{"formula": "Ag3F6Mg", "sg": "P21/c", "xc": "DFT-r2SCAN", "energy of formation [eV per atom]": -1.99}
{"formula": "Ca5Zn3", "sg": "I4/mcm", "xc": "DFT-r2SCAN", "energy of formation [eV per atom]": -0.19}
{"formula": "Fe4O9Ti2", "sg": "P1", "xc": "r²SCAN+U", "energy of formation [eV per atom]": -2.29}
{"formula": "RbW2O6", "sg": "Fd-3m", "xc": "DFT-PBEsol", "energy of formation [eV per atom]": -2.19}